Calculated properties

Q: What does r2SCAN give for Mn5FeCo4 (P4/mmm, tetragonal)?
A: The unscreened free-electron (Drude) plasma energy is 3.29 eV, the minimum unscreened ħω_p over polarizations is 2.75 eV, the first (lowest) plasmon energy is 15.53 eV, the solar absorptance of an opaque sample is 42 %, the luminous transmittance T_lum for a 10 nm thin film is 24 % and the energy width ΔE of the hyperbolic window is 0.00 eV.

Task: estimate the r2SCAN result for Y2Ga9Sn (P4/mmm, tetragonal).
Answer: unscreened free-electron (Drude) plasma energy 5.90 eV, minimum unscreened ħω_p over polarizations 5.70 eV, first (lowest) plasmon energy 13.95 eV, localized surface plasmon resonance quality factor −ε1/ε2 at 633 nm 1.1, solar absorptance of an opaque sample 19 % and luminous transmittance T_lum for a 10 nm thin film 11 %

Task: estimate the r2SCAN result for HfPtCu (Cmcm, orthorhombic).
Answer: unscreened free-electron (Drude) plasma energy 4.81 eV, minimum unscreened ħω_p over polarizations 3.25 eV, first (lowest) plasmon energy 14.79 eV, localized surface plasmon resonance quality factor −ε1/ε2 at 633 nm 0.21, solar absorptance of an opaque sample 43 % and luminous transmittance T_lum for a 10 nm thin film 36 %

Q: What does r2SCAN give for Ta4GaSi (P4/mcc, tetragonal)?
A: The unscreened free-electron (Drude) plasma energy is 3.42 eV, the minimum unscreened ħω_p over polarizations is 2.62 eV, the solar absorptance of an opaque sample is 45 %, the luminous transmittance T_lum for a 10 nm thin film is 19 % and the absorptive part ε2 of the interband dielectric function averaged from 800 to 2500 nm is 28.